[Meep, on r²SCAN+U] IrV7O16 [Cmmm]: extinction ratio of the wire grid at 365 nm = 18.9 dB, 365 nm transmittance as a wire-grid polarizer = 71 %
[Meep, on r²SCAN] O1 Sc2 [P4_2/mnm, No. 136]: extinction ratio of the wire grid at 365 nm = 17.7 dB, 365 nm transmittance as a wire-grid polarizer = 67 %
[Meep, on r²SCAN with the gap of HSE06] γ-MgAgSb: extinction ratio of the wire grid at 365 nm = 50.2 dB, 365 nm transmittance as a wire-grid polarizer = 58 %
[Meep, on r²SCAN with the gap of HSE06] Zr2NiOsSb2 [P-4m2]: extinction ratio of the wire grid at 365 nm = 49.8 dB, 365 nm transmittance as a wire-grid polarizer = 59 %
[Meep, on r²SCAN with the gap of HSE06] Ir5 Rh3 S2 Sb8 Se6 [R3, No. 146] (remark: a lower bound): extinction ratio of the wire grid at 365 nm = 67.6 dB
[Meep, on r²SCAN] C1 Os3 Sc1 [Pm-3m, No. 221]: extinction ratio of the wire grid at 365 nm = 47.8 dB, 365 nm transmittance as a wire-grid polarizer = 59 %
[Meep, on r²SCAN with the gap of G₀W₀@r²SCAN] Bi2 S4 Sn1 [R-3m, No. 166], gap: G0W0, wavelength: 365, period: 100, width: 30, height: 150: extinction ratio of the wire grid at 365 nm = 49.2 dB, 365 nm transmittance as a wire-grid polarizer = 58 %
[Meep, on r²SCAN with the gap of G₀W₀@r²SCAN] Co1 Ir2 Mg1 Sb3 Ta1 V1 [Cm, No. 8], gap: G0W0, wavelength: 365, period: 100, width: 30, height: 150: extinction ratio of the wire grid at 365 nm = 42.8 dB, 365 nm transmittance as a wire-grid polarizer = 62 %
[Meep, on r²SCAN+rVV10 with the gap of HSE06] Bi2 Cd1 Li2 Mg1 [P-4m2, No. 115]: extinction ratio of the wire grid at 365 nm = 53.8 dB, 365 nm transmittance as a wire-grid polarizer = 57 %
[Meep, on r²SCAN with the gap of HSE06] Ag3 P6 Si3 Sn2 [I-43m, No. 217]: extinction ratio of the wire grid at 365 nm = 64.2 dB, 365 nm transmittance as a wire-grid polarizer = 58 %
[Meep, on r²SCAN] B3 C1 Dy12 Pb4 [Im-3m, No. 229]: extinction ratio of the wire grid at 365 nm = 40.3 dB, 365 nm transmittance as a wire-grid polarizer = 63 %
[Meep, on r²SCAN with the gap of HSE06] antiperovskite Ca3SnO [Pm-3m, No. 221]: extinction ratio of the wire grid at 365 nm = 26.7 dB, 365 nm transmittance as a wire-grid polarizer = 66 %
[Meep, on r²SCAN] Ta8WRe3Au12 [Pm]: extinction ratio of the wire grid at 365 nm = 29.4 dB, 365 nm transmittance as a wire-grid polarizer = 66 %
[Meep, on r²SCAN with the gap of VASP's r²SCAN] In2 Se1 Te3 Y2 [R3m, No. 160], gap: own, wavelength: 365, period: 100, width: 30, height: 150: extinction ratio of the wire grid at 365 nm = 43.8 dB, 365 nm transmittance as a wire-grid polarizer = 61 %
[Meep, on r²SCAN] Al3 Ge1 Y2 [R-3m, No. 166]: extinction ratio of the wire grid at 365 nm = 34.0 dB, 365 nm transmittance as a wire-grid polarizer = 67 %
[Meep, on r²SCAN with the gap of HSE06] Ir2 Sb2 Sc1 V1 [I-42d, No. 122]: extinction ratio of the wire grid at 365 nm = 54.7 dB, 365 nm transmittance as a wire-grid polarizer = 59 %